Calculated properties

ordered Hf0.25Zr0.5Ti0.25N (Pmm2), ε_biax = -2% in the (001) plane by SCAN => average DOS within approximately ±0.2 eV of the Fermi level 0.248 states/eV per atom
MoReTe4 (R3m) by WC => average DOS within approximately ±0.2 eV of the Fermi level 0.745 states/eV per atom
NaCl-type scandium monoselenide by AM05 => average DOS within approximately ±0.2 eV of the Fermi level 0.594 states/eV per atom, mean Fermi speed 6.670 10⁵ m/s
D022 titanium trialuminide (I4/mmm), biaxially strained by +3% in the (001) plane, cell otherwise fixed by GGA-PBEsol => average DOS within approximately ±0.2 eV of the Fermi level 0.514 states/eV per atom, mean Fermi speed 4.109 10⁵ m/s, mean biaxial stress (tension positive) 7.566 GPa
ordered Sn0.5Si0.5S2 (F-43m) by revPBE => average DOS within approximately ±0.2 eV of the Fermi level 1.613 states/eV per atom
CdCTe2 (R3m) by LDA => average DOS within approximately ±0.2 eV of the Fermi level 0.475 states/eV per atom, mean Fermi speed 4.703 10⁵ m/s
CaZrPd6B (P4mm) by GGA-PBEsol (remark: doubtful) => average DOS within approximately ±0.2 eV of the Fermi level 0.295 states/eV per atom
CSi7 (Amm2), +0.5% uniaxial deformation along [010] by GGA-PBE => average DOS within approximately ±0.2 eV of the Fermi level 0.093 states/eV per atom
InAuSb2 (P3m1) by rVV10 => average DOS within approximately ±0.2 eV of the Fermi level 0.596 states/eV per atom, mean Fermi speed 5.877 10⁵ m/s
Cu4SnN4 (P-43m) by PBE+D3(BJ) => average DOS within approximately ±0.2 eV of the Fermi level 0.707 states/eV per atom
MgAl2CSi (P3m1), at 3 GPa by GGA-PBEsol => average DOS within approximately ±0.2 eV of the Fermi level 0.186 states/eV per atom
AlB2-type lutetium disilicide, ε_biax = +1% in the (0001) plane by PBE+D3 => average DOS within approximately ±0.2 eV of the Fermi level 0.526 states/eV per atom, mean Fermi speed 7.085 10⁵ m/s, E_strain 1.447 meV/atom, mean biaxial stress (tension positive) 1.823 GPa
CuAl (Pm-3m) by GGA-PBE => average DOS within approximately ±0.2 eV of the Fermi level 0.341 states/eV per atom, mean Fermi speed 8.932 10⁵ m/s
AgLiCuS2 (I-4m2), at 8 GPa by r²SCAN => average DOS within approximately ±0.2 eV of the Fermi level 0.515 states/eV per atom
Fe2Pd3 (I4/mmm) by r²SCAN => average DOS within approximately ±0.2 eV of the Fermi level 0.791 states/eV per atom, spin polarization near the Fermi level -68.58 %, largest atomic spin magnetic moment 3.396 μB
ThSbTe (P4/nmm), ε_biax = +2% in the (100) plane by r²SCAN (remark: doubtful) => average DOS within approximately ±0.2 eV of the Fermi level 0.455 states/eV per atom